When the transition state of the gas-phase protolysis Ta(N(CH3)2)5 + N2H4 → Ta(N(CH3)2)4(NH2NH) + HN(CH3)2 (singlet path) is calculated with ωB97X-D3(BJ), the r_H–N (forming bond) is 1.34 Å and the Mayer bond order of the forming H-N bond is 0.37.

We ran ωB97X-D3(BJ) on the transition state of the gas-phase protolysis Ru(Me-amd)2(CO)2 + CH3CH(CH3)OH → Ru(CH3CH(CH3)O)(Me-amd)(CO)2 + HMe-amd (singlet path; HMe-amd: N,N'-dimethylacetamidine, Me-amd: N,N'-dimethylacetamidinate) and found that its r_H–N (forming bond) is 1.67 Å and its Mayer bond order of the forming H-N bond is 0.07.

We ran ωB97X-D3(BJ) on the product complex of the gas-phase protolysis Ta(N(CH3)2)5 + CH3CH(CH3)OH → Ta(CH3CH(CH3)O)(N(CH3)2)4 + HN(CH3)2 (singlet) and found that its separation of the hydrogen and nitrogen atoms between which the reaction forms a bond is 1.02 Å and its hydrogen-nitrogen bond order from Mayer analysis for the bond that the reaction forms is 0.93.

When the product complex of the gas-phase protolysis V(N(CH3)2)4 + HCOOH → V(N(CH3)2)3(HCOO) + HN(CH3)2 (doublet) is calculated with ωB97X-D3(BJ), the separation of the hydrogen and nitrogen atoms between which the reaction forms a bond is 1.02 Å and the hydrogen-nitrogen bond order from Mayer analysis for the bond that the reaction forms is 0.94.

When the gas-phase reaction MoO2(acac)2 + SiH3NHSiH3 → MoO(N(SiH3)2)(acac)2(OH) (second reactant: a molecular model of an imide bridge; surface modeled: silicon nitride; acac: acetylacetonate) is calculated with ωB97X-D3(BJ), the H···N separation in the product after cleavage of this bond is 3.58 Å, the MBO(H···N) for the cleaved bond in the product is 0.00, the d(Mo–N) of the new bond in the product is 1.94 Å, the MBO(Mo–N) for the new bond in the product is 1.06, the d(H–O) of the new bond in the product is 1.02 Å and the MBO(H–O) for the new bond in the product is 0.83.